First-principles data

PBEsol+DMFT gives Fe₆GaGe (P4/mmm) a largest lasting magnetic moment of any d shell in the paramagnetic regime of 1.653 μB and a maximum short-time (τ = 0) d-shell moment of 2.256 μB.
PBEsol+DMFT predicts that MnAl (Pm-3m) (biaxial ε_∥ = +2.4%, (001) plane) has a largest lasting magnetic moment of any d shell in the paramagnetic regime of 1.977 μB and a maximum short-time (τ = 0) d-shell moment of 2.579 μB.
PBEsol+DMFT predicts that V₃NiN (Pm-3m) (in the V₃PtN lattice) has a largest lasting magnetic moment of any d shell in the paramagnetic regime of 0.408 μB, a maximum short-time (τ = 0) d-shell moment of 1.918 μB and a quasi-particle mass in units of the bare band mass of 1.637.
PBEsol+DMFT predicts that CuHfF₆ (R-3) has a largest lasting magnetic moment of any d shell in the paramagnetic regime of 0.960 μB and a maximum short-time (τ = 0) d-shell moment of 0.982 μB.
PBEsol+DMFT gives LaNi₄Pb (Cmmm) a largest lasting magnetic moment of any d shell in the paramagnetic regime of 0.118 μB, a maximum short-time (τ = 0) d-shell moment of 1.010 μB and a quasi-particle mass in units of the bare band mass of 1.518.
PBEsol+DMFT predicts that TiPd₅Si (P4/mmm) has a largest lasting magnetic moment of any d shell in the paramagnetic regime of 0.298 μB, a maximum short-time (τ = 0) d-shell moment of 1.599 μB and a quasi-particle mass in units of the bare band mass of 1.260.
PBEsol+DMFT gives RbMoBr₆ (R-3m) a largest lasting magnetic moment of any d shell in the paramagnetic regime of 0.983 μB, a maximum short-time (τ = 0) d-shell moment of 1.901 μB and a quasi-particle mass in units of the bare band mass of 1.741.
PBEsol+DMFT predicts that Ba₂MnP₂O₈ (C2/m) has a largest lasting magnetic moment of any d shell in the paramagnetic regime of 4.852 μB and a maximum short-time (τ = 0) d-shell moment of 4.866 μB.
PBEsol+DMFT predicts that ordered MoReS₁.₅Te₂.₅ (P3m1) has a largest lasting magnetic moment of any d shell in the paramagnetic regime of 0.075 μB, a maximum short-time (τ = 0) d-shell moment of 1.793 μB and a quasi-particle mass in units of the bare band mass of 1.005.
PBEsol+DMFT predicts that Ca₃NbFe₂S₉ (P-3m1) has a largest lasting magnetic moment of any d shell in the paramagnetic regime of 2.639 μB and a maximum short-time (τ = 0) d-shell moment of 2.885 μB.
PBEsol+DMFT gives ordered Mo₀.₅W₀.₅RhCo₂ (Amm2) a largest lasting magnetic moment of any d shell in the paramagnetic regime of 0.292 μB, a maximum short-time (τ = 0) d-shell moment of 1.777 μB and a quasi-particle mass in units of the bare band mass of 1.498.
PBEsol+DMFT gives AuVS₂ (R-3m) a largest lasting magnetic moment of any d shell in the paramagnetic regime of 0.561 μB, a maximum short-time (τ = 0) d-shell moment of 1.944 μB and a quasi-particle mass in units of the bare band mass of 1.489.
PBEsol+DMFT predicts that α-Sr2VO4 (I4/mmm) (-1.5% biaxial strain in the (001) plane) has a largest lasting magnetic moment of any d shell in the paramagnetic regime of 0.652 μB, a maximum short-time (τ = 0) d-shell moment of 1.578 μB and a quasi-particle mass in units of the bare band mass of 2.034.
PBEsol+DMFT gives CoV (Pm-3m) (under uniaxial strain of +1% in the [110] direction, other dimensions fixed) a largest lasting magnetic moment of any d shell in the paramagnetic regime of 0.755 μB, a maximum short-time (τ = 0) d-shell moment of 1.962 μB and a quasi-particle mass in units of the bare band mass of 2.073.
PBEsol+DMFT gives FeAg₃F₇ (Cmmm) (under +3.6% shear between [100] and [001]) a largest lasting magnetic moment of any d shell in the paramagnetic regime of 4.818 μB and a maximum short-time (τ = 0) d-shell moment of 4.835 μB.
PBEsol+DMFT gives Zr2Mn6B (Fm-3m) a largest lasting magnetic moment of any d shell in the paramagnetic regime of 1.560 μB, a maximum short-time (τ = 0) d-shell moment of 2.463 μB and a quasi-particle mass in units of the bare band mass of 2.899.
PBEsol+DMFT predicts that ZrNi₂As₂ (I4/mmm) has a largest lasting magnetic moment of any d shell in the paramagnetic regime of 0.043 μB, a maximum short-time (τ = 0) d-shell moment of 0.964 μB and a quasi-particle mass in units of the bare band mass of 1.153.
PBEsol+DMFT predicts that PbTiSe₃ (Amm2) has a largest lasting magnetic moment of any d shell in the paramagnetic regime of 0.037 μB and a maximum short-time (τ = 0) d-shell moment of 1.497 μB.
PBEsol+DMFT gives TiTaFeRh (F-43m) a largest lasting magnetic moment of any d shell in the paramagnetic regime of 0.957 μB, a maximum short-time (τ = 0) d-shell moment of 1.929 μB and a quasi-particle mass in units of the bare band mass of 1.839.
PBEsol+DMFT gives Co₈Fe₄AlSi₃ (Pm-3m) (biaxial ε_∥ = -1.5%, (001) plane) a largest lasting magnetic moment of any d shell in the paramagnetic regime of 2.489 μB and a maximum short-time (τ = 0) d-shell moment of 2.710 μB.
PBEsol+DMFT gives Pt₂NiSi₃ (R3m) (biaxial ε_∥ = -2%, (11-20) plane) a largest lasting magnetic moment of any d shell in the paramagnetic regime of 0.052 μB, a maximum short-time (τ = 0) d-shell moment of 0.992 μB and a quasi-particle mass in units of the bare band mass of 1.158.
PBEsol+DMFT predicts that Y₃NiCd₂ (P-3m1) (in the Y₃PtCd₂ lattice) has a largest lasting magnetic moment of any d shell in the paramagnetic regime of 0.133 μB, a maximum short-time (τ = 0) d-shell moment of 1.028 μB and a quasi-particle mass in units of the bare band mass of 1.128.
PBEsol+DMFT predicts that Y3CoGaS7 (P63) has a largest lasting magnetic moment of any d shell in the paramagnetic regime of 0.851 μB, a maximum short-time (τ = 0) d-shell moment of 1.493 μB and a quasi-particle mass in units of the bare band mass of 2.088.
PBEsol+DMFT predicts that TaNiGa (F-43m) has a largest lasting magnetic moment of any d shell in the paramagnetic regime of 0.000 μB and a maximum short-time (τ = 0) d-shell moment of 1.052 μB.
PBEsol+DMFT gives Pd5AuSb (P4/mmm) a largest lasting magnetic moment of any d shell in the paramagnetic regime of 0.026 μB, a maximum short-time (τ = 0) d-shell moment of 0.670 μB and a quasi-particle mass in units of the bare band mass of 1.040.
PBEsol+DMFT predicts that MnNi₄Au (P-1) (remark: not the ground state) has a largest lasting magnetic moment of any d shell in the paramagnetic regime of 3.518 μB and a maximum short-time (τ = 0) d-shell moment of 3.680 μB.
PBEsol+DMFT predicts that Sr₈Ir₄Fe₃Co (R3m) (in the Sr₈Ir₄CoPt₃ lattice) has a largest lasting magnetic moment of any d shell in the paramagnetic regime of 2.424 μB and a maximum short-time (τ = 0) d-shell moment of 2.632 μB.
PBEsol+DMFT predicts that Co₅AlCu (I4mm) (biaxial ε_∥ = -0.8%, (001) plane) has a largest lasting magnetic moment of any d shell in the paramagnetic regime of 0.913 μB, a maximum short-time (τ = 0) d-shell moment of 1.641 μB and a quasi-particle mass in units of the bare band mass of 2.234.
PBEsol+DMFT gives HfTi₂N₃ (P2₁/m) a largest lasting magnetic moment of any d shell in the paramagnetic regime of 0.123 μB, a maximum short-time (τ = 0) d-shell moment of 1.450 μB and a quasi-particle mass in units of the bare band mass of 1.172.
PBEsol+DMFT gives CoIn₄ (Im-3m) a largest lasting magnetic moment of any d shell in the paramagnetic regime of 0.368 μB, a maximum short-time (τ = 0) d-shell moment of 1.418 μB and a quasi-particle mass in units of the bare band mass of 1.339.
PBEsol+DMFT predicts that Sn₃CuNi₂ (R-3c) (in the Sn₃CuAg₂ lattice) has a largest lasting magnetic moment of any d shell in the paramagnetic regime of 0.122 μB, a maximum short-time (τ = 0) d-shell moment of 1.003 μB and a quasi-particle mass in units of the bare band mass of 1.355.
PBEsol+DMFT predicts that MnNi₄Ge₆ (I-42m) has a largest lasting magnetic moment of any d shell in the paramagnetic regime of 3.776 μB and a maximum short-time (τ = 0) d-shell moment of 3.883 μB.